Simulation summary

We ran PBEsol+SOC on alpha-MoSi2 in I4/mmm (+0.75% biaxial strain in the (110) plane) and found that its N(E) within ~0.2 eV of E_F is 0.093 states/eV per atom.

When ordered MgS0.6Se0.4 in I-4m2, No. 119 is calculated with DFT (LDA) (remark: doubtful), the orientationally averaged effective hole mass (harmonic average) is 0.655 m_e.

When ordered AlP0.75Sb0.25 in R3m, No. 160 is calculated with PET-OMAD-S (machine-learned potential), the volume is 22.3 A^3/atom.

We ran LAK on Li2HOI in Pnma (+1.8% shear strain between [100] and [010]) and found that its calculated smallest direct gap is 4.843 eV.

When ordered TlCl0.5Br0.5 in R-3m, No. 166 is calculated with PET-OMat-S (machine-learned potential), the K_0 is 18 GPa.

We ran HSE06@PBE on ordered GaAs0.875P0.125 in P3m1, No. 156 (-1.6% biaxial strain in the (0001) plane) and found that its calculated smallest direct gap is 1.499 eV.

We ran DFT-PBE on C11Si in Cm and found that its mass density is 3.410 g/cm3, its mean nearest-neighbour (NN) spacing is 1.568 angstrom, its lattice parameter a is 13.73 angstrom, its cell length b is 2.623 angstrom, its c-axis lattice parameter is 4.590 angstrom and its ∠(a, c) of the conventional cell is 109.3 deg.

We ran PET-OMAD-S (machine-learned potential) on TiWN in Cm (remark: without LO-TO splitting) and found that its top zone-centre optical mode is 641 1/cm.